ordered Co₂NiAl₂.₅In₀.₅ in I4/mmm by HISS => calculated band gap E_g 0.00 eV
AsCuY in P6₃/mmc by HSE06 => calculated band gap E_g 0.00 eV
Al₅Ga₂P₄Sb₃ in R3m, (112̄0) plane strained biaxially by +1.5% by r2SCAN => calculated band gap E_g 0.00 eV
Cu₂InRh₃ in P4/mmm, at the lattice parameters of Rh₃Zn₂In by MS-PBEl => calculated band gap E_g 0.00 eV
TiSiO4 in Cmmm, at 15 GPa by HSE06 => calculated band gap E_g 2.71 eV
La₂NiO₂ in I4/mmm by HSE06 => calculated band gap E_g 0.00 eV
Ge₉PbSn₂ in P3m1 by PBEsol => calculated band gap E_g 0.00 eV
Ag₂In₂MgSr in P3̄m1, shear strain of +1.5% between the [11̄00] and [0001] directions by LDA (VWN) => calculated band gap E_g 0.00 eV